DFT results

Q: What does RPBE//rev-vdW-DF2 give for COOH adsorbed on Mo(110) precovered with 10.7 O per nm² (1.12 nm² cell) (remark: the same calculation in rev-vdW-DF2 missed its lab check on clean surfaces; the layer has a lower arrangement that the search missed)?
A: The formation energy taking H₂O(g), CH₄(g) and H₂(g) as reference states is 1.70 eV and the weakening of adsorption relative to the clean surface (positive if weaker) is 0.16 eV.

Q: What does r2SCAN+rVV10//rev-vdW-DF2 give for EtCp adsorbed on Ru(10-15) (remark: the same calculation in rev-vdW-DF2 missed its lab check)?
A: The E_f (vs. CH₄(g), H₂(g)) is 4.90 eV.